Simulation summary

| formula | space group | case | functional | remark | result |
|---|---|---|---|---|---|
| Be1 S2 Te1 Zn2 | P3m1 | - | mBEEF | - | formation energy -0.7 eV atom⁻¹ |
| S2 Se1 Sn7 Te4 | R3m | at the lattice parameters of Ge7S2SeTe4 | DFT-LDA | - | density of electronic states g(E) within roughly 0.4 eV on either side of the Fermi level 0.184 states/eV per atom |
| Si1 Ti1 V1 | P4/nmm | under uniaxial strain of -2% in the [100] direction | N12 | - | mean atomic volume 14 A^3/atom |
| ordered GeS0.5Te0.5 | Cm | biaxial ε_∥ = +0.5%, (100) plane | SevenNet-l3i5 (machine-learned potential) | doubtful: it relaxed to a cell whose proportions differ from the given one's by over 8% | lowest ω_opt(Γ) (< 0 if imaginary) 55.28 cm^-1 |